scrutinyite-type tin dioxide, (110) surface | r2SCAN | ionization energy 7.46 eV; vs experimental value: SnO2 (P42/mnm): ionisation energy = 8.6 eV
Li2Ba2(SO4)3 [P213], (100) surface | r2SCAN | ionization energy 7.17 eV
Br₅Ga₃O [P1̄], (001) surface | r2SCAN+rVV10 | ionization energy 6.67 eV
Mg3Bi2 [Ia-3], (111) surface | r2SCAN | ionization energy 4.53 eV
rubidium auride [Fm3̄m], (100) surface | r2SCAN | ionization energy 5.10 eV
zinc tin nitride [Pmc2₁], (010) surface | r2SCAN | ionization energy 5.59 eV
lutetium oxyhydride [P2₁/c], (100) surface | r2SCAN | ionization energy 5.94 eV
Bi₈F₆Ti [P2₁/m], (111̄) surface | r2SCAN | ionization energy 4.65 eV